HISS predicts that Sc₃ZnAl₂(101) (P4/mmm, tetragonal) (12.5 Å thick film) has a workfunction of 3.82 eV. BEEF-vdW gives Br substituting for Se (site 2 of 4) in AgBSe2 (P1) (1 in 16) (remark: doubtful: it includes the strain energy of another functional's geometry) a substitution energy E_sub of 1.21 eV. r2SCAN predicts that a neutral Ge-site vacancy (VGe) in SnGe₂Si₅ (I4̄2m, tetragonal) (supercell of 32 atoms) has a calculated energy gap between occupied and unoccupied states of 0.000 eV. PET-OMat-S (machine-learned potential) predicts that CoAuSn6 (R-3) has a bulk elastic modulus of 56 GPa. PET-OMAD-S (machine-learned potential) predicts that Sc2Ag2Ti2Se5S3 (Cm) has a bulk elastic modulus of 69 GPa. r2SCAN gives Fe₆Ga(0001) (R3̄m, rhombohedral) (5.7 Å thick film) a total magnetic moment per atom of 2.37 μ_B/atom. PBEsol predicts that a neutral O-site vacancy (VO) (site 1 of 8) in TiGeO₄ (Cm, monoclinic) (36-atom cell, μ_i = μ_i(pure element)) has an E_f of 4.16 eV. LDA gives Mn₂Al₃Ga₃ (C222, orthorhombic) a DOS near E_F (about ±0.4 eV) of 0.507 states/eV per atom, a spin polarization near E_F of 15.64 % and a maximum site-projected spin moment of 2.005 μB. PBEsol gives La₅P₄As (Immm, orthorhombic) a Debye temperature from elastic constants of 316.2 K. MS-B86bl predicts that a (100) film of Ru₄Ir₄Co (thickness ≈ 8 Å, indices referred to the ordered cell, Pt substituted for the outermost Ir) has a total magnetic moment per atom of 0.19 μ_B/atom. r2SCAN gives a neutral Ga vacancy (13-fold site) in BaRhPd2Ga4 (R-3m) (32-atom cell) a DOS near E_F (about ±0.4 eV) of 0.424 states/eV per atom. optPBE-vdW gives a substitutional Al impurity at the Zn site (AlZn) in SrCa₂ZnO₄ (Cmcm, orthorhombic) (1 out of 4) (remark: doubtful: it includes the strain energy of another functional's geometry) a substitution energy E_sub of -1.77 eV. PBEsol predicts that TaOsSb (F4̄3m, cubic) has a bulk elastic modulus of 206 GPa. PBEsol predicts that a neutral H interstitial (Hᵢ) in Cs₃H₂Br (P3̄m1, trigonal) (24-atom cell, μ_i = μ_i(pure element)) has an E_f of 0.81 eV. HSE06 predicts that Ga2Al5SiP2Sb6 (Cm) (middle pair) has a calculated maximum gap around the Fermi energy of 0.510 eV and a calculated energy gap between occupied and unoccupied states of 0.000 eV. HSE06 gives As substituting for P in U2PN2 (P-3m1) (1 in 6) a spin polarization near E_F of 89.29 %, a total spin moment m_s of the cell of 18 μB and a maximum site-projected spin moment of 1.208 μB.